First-principles data

Cs3RbPd2H4 (Amm2) by r2SCAN meta-GGA → electron effective mass 0.42 m_e
intermetallic NbMn8Ru3 (P3m1), Ru(Mn)^{0} defect (site 2 of 4), 36-atom cell by AM05 → D(E) averaged from about 0.4 eV below to about 0.4 eV above E_F 1.160 states/eV per atom
SrHfO3 (strontium hafnium oxide) (P4/mbm) by DFT-LDA → formation energy -3.77 eV/atom; vs measured: SrHfO3 (monoclinic): formation enthalpy = -1827 kJ/mol
SrRhCoO6 (P312) by r2SCAN meta-GGA → D(E) averaged from about 0.4 eV below to about 0.4 eV above E_F 0.392 states/eV per atom, degree of spin polarisation around E_F -74.51 %, largest single-site spin moment (m_max) 1.047 μ_B
Hf2TaNbC4 (hafnium tantalum niobium carbide) (I4/mmm), V(Hf)^{0} defect, 32-atom cell, from the pure elements by PET-OMat-S (machine-learned potential) → formation energy 6.48 eV
V5Ga2C3 (vanadium gallium carbide) (R-3m), Vac(V)^{0} defect (site 3 of 3), 40-atom cell by BEEF-vdW → D(E) averaged from about 0.4 eV below to about 0.4 eV above E_F 0.501 states/eV per atom
Pt5B2 (platinum boride) (C2/c), (0 0 1) face, 11.4 Å film by r2SCAN meta-GGA → electron work function 5.56 eV
intermetallic WRhPtNi (I-4m2), (1 0 0) face, 5.7 Å film by rev-vdW-DF2 → D(E) averaged from about 0.2 eV below to about 0.2 eV above E_F 1.180 states/eV per atom
BaCuSi (barium copper silicide) (P4/nmm), V(Si)^{0} defect, 24-atom cell by HSE06 hybrid DFT → D(E) averaged from about 0.4 eV below to about 0.4 eV above E_F 0.439 states/eV per atom
SnGe2Si9 (R3), N(Ge) defect (site 2 of 2), 1 in 8 by DFT-LDA → total magnetic moment per cell 0.976 μ_B, largest single-site spin moment (m_max) 0.365 μ_B
GaSBr (Pmn21), atomically thin sheet, 3 layers by PBEsol+D3(BJ) → E_vac − E_VBM 6.55 eV
intermetallic PdAu3 (P63/mmc), Li(Pd) defect, 1 in 6 by DFT (PBEsol) → D(E) averaged from about 0.4 eV below to about 0.4 eV above E_F 0.337 states/eV per atom
MgHgS2 (magnesium mercury sulfide) (Cm) by DFT (PBEsol) → softest optical mode frequency at q = 0 (negative if unstable) 25.70 cm-1
ZrSnPtS6 (zirconium tin platinum sulfide) (Cm), atomically thin sheet, 2 layers by HSE03 → electron effective mass 1.17 m_e
Sr2CaP2O8 (R-3m), As(P) defect, 1 in 8 by vdW-DF3-opt1 → substitution energy E_sub 4.66 eV
Mg3MnN3 (magnesium manganese nitride) (P3), Mg(Mn)^{0} defect, 42-atom cell by MGGAC (remark: doubtful: the moment doesn't fit the electron count, so bands are partly filled on this k-mesh) → total magnetic moment per cell 2.416 μ_B, largest single-site spin moment (m_max) 2.119 μ_B